Calculated properties

SrCaO4 (space group C2), La substituting for Ca, 1 in 9; MVS; net μ_spin per cell 1 μB; highest spin magnetic moment among all atomic sites 0.473 μB
AgIn2Sr (space group R-3m); PBEsol; frequency of the lowest Γ-point optical mode (negative values denote imaginary frequencies) 47.67 cm^-1
BeSTe2Zn2 (space group P63mc), (10-10) surface plane, 6.9 Å thick film; HSE12+SOC; calculated min. direct gap 2.661 eV
Rh12Sb3V (space group Im-3m); r²SCAN; formation energy -0.31 eV per atom
Al2O7Si2 (space group P21/c), (010) surface plane, 9.3 Å thick film; HSE06; calculated min. direct gap 5.935 eV
NbSnY (space group P4/nmm), (100) surface plane, 6.2 Å thick film; HISS; calculated energy gap 0.00 eV
BaSrZnWO6 (space group F-43m), neutral Ba vacancy, 40-atom cell, from the pure elements; PBEsol; defect formation energy 9.05 eV
STeY2 (space group P63/mmc), (11-20) surface plane, 8.0 Å thick film; PET-MAD-S 1.6 (machine-learned potential); surface energy σ 0.93 J/m^2
Pt4Rh3Ru2 (space group C2/m), (100) surface plane, 21.8 Å thick film; r²SCAN; surface energy σ 2.91 J/m^2
BaCaCdSb2 (space group Cmc21); WC; calculated energy gap 0.32 eV
AlPt4Sc2Si3 (space group P-4m2), neutral native Sc interstitial, 40 atoms per supercell; r²SCAN; maximum host-atom displacement 1.720 Å
InGa4As5 (space group Cm), neutral As vacancy (site 2 of 5), 30-atom cell, from the pure elements; PBEsol (remark: doubtful); defect formation energy 2.99 eV
La2Mg (space group Cmcm); HSE06; density of electronic states g(E) within roughly 0.2 eV on either side of the Fermi level 0.976 states/eV per atom
Ru3Ni (space group P-6m2), (11-20) surface, 8.0 Å film; optB86b-vdW; calculated energy gap 0.00 eV
chalcopyrite silver gallium ditelluride, Co-on-Ga substitution, 1 in every 8 substituted; r²SCAN; net μ_spin per cell 2.002 μB; highest spin magnetic moment among all atomic sites 1.974 μB
In2Mg (space group Cm), (010) surface plane, 8.4 Å thick film; WC (remark: doubtful); density of electronic states g(E) within roughly 0.2 eV on either side of the Fermi level 0.410 states/eV per atom